{"compound": "CaBiO₂Cl", "space_group": "P2₁/m", "method": "SOGGA11-X", "theoretical minimum direct energy gap [eV]": 6.670}
{"compound": "TiWN₂", "space_group": "I4₁/amd", "method": "PBEsol", "formation energy from the elements [eV per atom]": -0.99}
{"compound": "VCo3Al2", "space_group": "P4/mmm", "method": "r²SCAN+rVV10", "theoretical Eg [eV]": 0.00}
{"compound": "Au2Br3Cl", "space_group": "Pm", "method": "r²SCAN+D3(BJ)", "average volume per atom [Å^3/atom]": 28.0}